Computed values

| formula | space group | case | functional | result |
|---|---|---|---|---|
| intermetallic FeCo4Pt6Cu | Pmm2 | - | r2SCAN | computed band gap 0.0 eV |
| intermetallic TaFeGa5 | P4/mmm | - | PBEsol | mean atomic volume 15 Å³/atom |
| Cs4Ca2Cl4IBr3 | Amm2 | - | RS-DDH | computed band gap 6.9 eV |
| MgZnTe2O8 | P2 | in the MgZnW2O8 lattice | PBEsol | lowest zone-center optical phonon frequency (negative if imaginary) 144.7 1/cm; mean clamped-ion dielectric constant 4.587; mean long-wavelength refractive index 2.142 |